When a Ba substitutional on Ga (Ba_Ga) in ordered Ga0.75Al0.25P (#215) (ordered alloy, chemical potentials referenced to the elemental phases) is calculated with rev-vdW-DF2 with HSE06 band edges (remark: not converged with the cell's size; not checked against measurements), the formation energy with Fermi level in mid gap is 2.16 eV and the most stable charge with Fermi level in mid gap is -1 e.